We ran r2SCAN on an O atom (bonded to 2 In and 2 Zn; 2.66 Å from the defect) at interstitial H (charge +1; as a hydroxyl; nearest metals Ga at 2.5 Å, Zn at 2.5 Å, Zn at 2.5 Å, Zn at 2.6 Å and Ga at 3.0 Å) in amorphous InGaZnO4 (remark: not checked against measurements; a learned potential made the glass; without the cell's charged background, about 0.2 eV higher per unit of positive charge; with the core hole its sign may differ) and found that its O 1s binding energy shift in the initial-state approximation, relative to the O mean in the pristine film is 0.42 eV and its initial-state O 1s core-level binding energy shift relative to the same atom in the defect-free structure is 0.20 eV.